Computed values

HSE06 run on Sc2GaN3 (scandium gallium nitride) (space group I4/mmm), +1% biaxial strain parallel to (001) finished: calculated smallest direct gap = 1.595 eV, energy relative to the unstrained cell = 2.345 meV/atom, mean in-plane stress, positive in tension = 3.515 GPa
HSE06 run on Co-Pt-Ni compound Co4PtNi (space group P6/mmm), external pressure of 9 GPa finished: net moment = 1.53 μB per atom